DFT results

formula; space group; case; theory; result
c-Si; -; (Bi_{Si} + Niᵢ) complex; r²SCAN; donor level (0/+) above Ev 0.69 eV
Zn2AlO2N; Cmc21; N on O's site; HSE; "donor level (0/+) above Ev 0.29 eV; donor ionization energy (0/+) 3.02 eV; acceptor ionization energy (-/0) 1.22 eV; acceptor level (-/0) below Ec 2.10 eV"